{"compound": "monoclinic SeTe", "space_group": "C2/m", "system": "(001) plane strained biaxially by -1%", "method": "rev-vdW-DF2", "mean atomic volume [Å³ per atom]": 30.3}
{"compound": "orthorhombic Ni2Pt3CoSi3", "space_group": "Imm2", "method": "DFT-r2SCAN", "mean atomic volume [Å³ per atom]": 13.4}
{"compound": "monoclinic Ni2PtCo3", "space_group": "P2/m", "method": "PET-OMat-S (machine-learned potential)", "mean atomic volume [Å³ per atom]": 11.8}
{"compound": "monoclinic ordered In2.5Ga0.5AlNP3", "space_group": "Cm", "system": "+2% [001] uniaxial strain", "method": "GFN1-xTB (tight binding)", "mean atomic volume [Å³ per atom]": 22.4}